Calculated properties

| Formula | Case | Method | Remark | Result |
|---|---|---|---|---|
| intermediate in the aqueous cleavage of the In-O bond of In(OH)2(H2O)-OIn(OH)2(H2O) (a cluster model of In2O3) by HF with H3O⁺ | 3 further explicit waters, etchant at 1 mol/L, its parts already together, a path on which the metal first binds the new group; at this point: with the bond whole and a new group other than water on the metal | B3LYP-D4/C-PCM | - | interatomic distance r(In-O) for the bond to the departing group 2.168 Å; indium–fluorine distance in the new bond 2.054 Å; bond angle between the newly attached and departing groups 97 degrees |
| the gas-phase reaction BMe2(iBu) → BHMe2 + Me2C=CH2 | - | PBE0-D3(BJ)//ωB97M-V | the same calculation in ωB97M-V missed its lab check; the saddle lies below the separated products | enthalpy of activation, ΔH‡, at T = 298 K for one step 111.9 kJ/mol |